{"compound": "Ba2InTaO6 (barium indium tantalate)", "space_group": "Fm-3m", "method": "an optimally tuned hybrid with spin-orbit coupling", "calculated energy gap [eV]": 6.5}
{"compound": "aluminum bismuth arsenide Al2BiAs", "space_group": "P-4m2", "method": "r²SCAN+rVV10", "calculated energy gap [eV]": 0.6}